Computed values

- C8H32N4O16P4 (I-4): r²SCAN+D3(BJ) electron band mass 1.03 mₑ